Computed values

RaNb2O6 (Pbam) by r2SCAN meta-GGA → heat of formation -3.1 eV/atom
CeCoGa (C2/m) by RPA on RPBE's orbitals, for r²SCAN's lowest face → E_surf (RPA) 1.38 J/m2
As4S5 (P21/m) by r2SCAN meta-GGA → optical dielectric constant calculated with r2SCAN 5.61
La3SbO7 (Cmcm) by r²SCANh → calculated band gap 4.6 eV
orthorhombic As4Se3S3 (Pmc21) by r²SCAN+rVV10 → ρ_calc 4.55 g/cc, signed distance to the hull of all other phases (positive above) 59 meV atom⁻¹, cohesive energy per atom 3.06 eV/atom; vs measured: As4Se3S3 (amorphous): density 3.92 g/cm³
orthorhombic Ni2Ce3Ge7 (Cmmm) by r2SCAN meta-GGA → net spin moment 0.0 μ_B/atom
hexagonal TlY3 (P63/mmc), (0001) slab by r2SCAN meta-GGA → E_surf 1.0 J/m2
hexagonal HfK2O3 (P63/mcm) by HSE06 hybrid DFT → calculated min. direct gap 5.77 eV, calculated fundamental gap including spin–orbit effects 5.76 eV
Al2GeTe (I-42d) by HSE06 hybrid DFT → calculated band gap 1.6 eV
monoclinic PtMnSb6 (C2/m) by r2SCAN meta-GGA → heat of formation -0.2 eV/atom
sulvanite-type copper tantalum selenide (P-43m) by HSE06 hybrid DFT → calculated min. direct gap 3.03 eV
hexagonal Cu3Ac (P63/mmc), (10-10) slab by r2SCAN meta-GGA → E_surf 0.9 J/m2
tetragonal Ga2MgSiN4 (I-42m) by HSE06+D3 → mean atomic volume 11 Å^3/atom
tetragonal RhCrTi2 (P4/mmm), (103) slab by r2SCAN meta-GGA → work function φ 4.1 eV
rhombohedral FeMg2BiO6 (R3), (11-20) slab by r²SCAN+rVV10 (remark: from the mean of two faces 0.3 eV apart; a learned potential puts a cut that couldn't be used 0.22 J/m² lower) → semilocal electron affinity χ = E_vac − E_C 4.99 eV, E_vac − E_VBM (semilocal DFT) 6.21 eV
monoclinic AlScMgO4 (P21/m) by r²SCAN+rVV10 → modulus of elasticity in shear 80 GPa, E 208 GPa
Sc5O7 (C2/m) by r2SCAN meta-GGA → mean atomic volume 12 Å^3/atom
tetragonal Ga2SiTe (I-42d) by r2SCAN meta-GGA → energy cost of the most favourable interchange of two atoms of different species 0.66 eV
ThOs4B4 (P42/n) by r2SCAN meta-GGA → ρ_calc 14.91 g/cc, signed distance to the hull of all other phases (positive above) -47 meV atom⁻¹, cohesive energy per atom 7.50 eV/atom, density of states at the Fermi level 0.05 per eV per atom
As2TeSe6 (C2/m) by r²SCAN+rVV10 → modulus of elasticity in shear 16 GPa, E 43 GPa
monoclinic MnCu2Te3 (P21/m), (10-1) slab by r²SCAN+rVV10 → work function φ 5.0 eV
orthorhombic Zr5Ge2Sb2 (Cmcm) by r2SCAN meta-GGA → heat of formation -0.9 eV/atom
rhombohedral Cs6OBr4 (R-3c) by r2SCAN meta-GGA → heat of formation -1.8 eV/atom
KNO2 (P21/c) by HSE06 hybrid DFT → calculated band gap 4.5 eV
Zn4TeSe3 (R3m) by HSE06 hybrid DFT → calculated min. direct gap 1.52 eV
pyrochlore Ru2Lu2O7, (110) slab by r2SCAN meta-GGA → ΔE_ads(H2O) at a metal/metalloid cation site -1.47 eV, ΔE_ads(NH3) at a metal/metalloid cation site -1.67 eV, cation-site adsorption energy of H2O relative to that of NH3 0.19 eV
triclinic Ga2Sr3O6 (P1) by r²SCAN+rVV10 → ρ_calc 4.71 g/cc, signed distance to the hull of all other phases (positive above) 45 meV atom⁻¹, cohesive energy per atom 5.31 eV/atom
hexagonal Ga3Ta2Zr3 (P63/mcm), (10-11) slab by r2SCAN meta-GGA → work function φ 3.6 eV
orthorhombic In2IrLa (Cmcm) by r2SCAN meta-GGA → mean atomic volume 23 Å^3/atom
monoclinic Al2Ag2Te3S (C2), (001) slab by r²SCAN+rVV10 → E_surf 0.5 J/m2
monoclinic AgAuCl4 (silver tetrachloroaurate) (C2/c) by r²SCAN, of the electrons alone, at long wavelengths → index of refraction (n) 2.135, birefringence Δn 0.403
ZrNb2Te6 (P-31m), (0001) surface by r²SCAN+D4 → work function φ 4.8 eV